DFT results

Q: What does PBEsol give for the Co2GeNi2Si3 (110) surface (space group Fmm2, No. 42) (4.4-Å-thick slab)?
A: The γ_surf is 1.39 J/m^2.

Q: What does SOGGA give for AlCl5Y4 (space group P-1, No. 2)?
A: The density of states within about 0.4 eV of the Fermi energy is 0.386 states/eV per atom.

Q: What does r²SCAN give for Se substituting for Ru in RuO2 (space group Pa-3) (1 in 8)?
A: The substitutional energy is 3.24 eV.

Task: estimate the HSE06 result for neutral C_i in CCr4N3Nb4 (space group Amm2, No. 38) (24-atom supercell, referenced to the pure elements) (remark: doubtful: it includes the strain energy of another functional's geometry).
Answer: defect formation energy 0.92 eV